Simulation summary

InP (F-43m) with Ge on 3.12% of the P sites (6.1×10²⁰ cm⁻³), periodic array of neutral dopants, at the undoped r2SCAN+rVV10 lattice, no spin-orbit coupling
functional: TASK on r2SCAN geometries
remark: not checked against measurements
EV − EF: 0.151 eV
εc − εF: 1.857 eV

dissociation of adsorbed C₂H₅ into C₂H₄* and H* on Si-terminated t-WSi₂(112) (tetragonal)
functional: harmonic transition-state theory on RPBE//rev-vdW-DF2
log₁₀ of the forward rate constant kf (s⁻¹) at 200 °C: -6.5
log₁₀ of the forward rate constant kf (s⁻¹) at 300 °C: -3.1
log₁₀ of the forward rate constant kf (s⁻¹) at 400 °C: -0.7
log10 of the reverse reaction rate per site in s⁻¹ at unit coverages and 300 °C: 0.7

layered hexagonal AlN alloyed with Zn and Zr (25% and 25% of the cation sublattice, respectively), flat layers imposed, stress-free, one quasi-random Al24Zn12Zr12N48 cell
functional: HSE06 on r2SCAN+rVV10 geometries
remark: not checked against measurements
relative energy (wurtzite phase = 0): 117.5 meV per formula unit

α-AlF₃(011̄2), six-coordinated site, ligand transfer F* + SiCl4 → Cl* + SiFCl3, which hands Cl to a top Al atom (originally bonded to 6 F; already with 1 Cl in place of as many F), 1.92 nm² cell
functional: transition-state theory on HSE06-D3(BJ)//r2SCAN+rVV10
remark: r2SCAN+rVV10 missed its lab check on barriers; the products lie above the transition state
log10 of the rate per empty site in s⁻¹ for gas-phase reactant at 1 Torr crossing the barrier at 150 °C: -15.0
log10 of the rate per empty site in s⁻¹ for gas-phase reactant at 1 Torr crossing the barrier at 250 °C: -12.0
log10 of the rate per empty site in s⁻¹ for gas-phase reactant at 1 Torr crossing the barrier at 350 °C: -9.9
lg(k/s⁻¹) at 150 °C, reactant already adsorbed: -10.1
lg(k/s⁻¹) at 250 °C, reactant already adsorbed: -5.9
lg(k/s⁻¹) at 350 °C, reactant already adsorbed: -3.0